Task: estimate the DFT-HSE06 result for the (112̄0) surface of KScSe₂ (R3̄m) (3.9 Å thick film).
Answer: surface energy 0.32 J/m²

Task: estimate the DFT (LDA) result for the (110) surface of MgZrPdCu (F-43m) (6.8 Å film) (remark: doubtful: it includes the strain energy of another functional's geometry).
Answer: surface energy 1.59 J/m²